Simulation summary

| compound | space group | case | functional | remark | result |
|---|---|---|---|---|---|
| HfCo3 | Pm-3m | on the lattice of HfIr3 | PET-OMat-S (machine-learned potential) | - | lowest optical phonon frequency at Γ (imaginary shown as negative) 28.32 cm-1 |
| B4N2PAs | P3m1 | - | HISS | doubtful | theoretical min. direct gap 1.238 eV |
| laitakarite (Bi4Se3) | R-3m | +2% biaxial strain in the (0001) plane | LAK | - | theoretical Eg 0.0 eV |
| MgTiRu2 | P4/mmm | - | DFT-HSE06 | doubtful: it includes the strain energy of another functional's geometry | formation enthalpy -0.5 eV atom⁻¹ |
| ordered Sb2Se2Te0.5S0.5 | P2/m | -1.5% biaxial strain in the (001) plane, other dimensions held | DFT (LDA) | - | strain energy per atom 4.766 meV/atom; mean in-plane stress (negative in compression) -1.963 GPa |
| Cs2AgCl | R3m | - | DFT-r2SCAN | - | mean atomic volume 48 Å^3/atom |
| divanadium trisulfide | R-3c | - | PET-MAD-S 1.6 (machine-learned potential) | - | mean atomic volume 16 Å^3/atom |
| InGa4P5 | I-4m2 | - | evGW@r²SCAN | - | theoretical Eg 2.3 eV |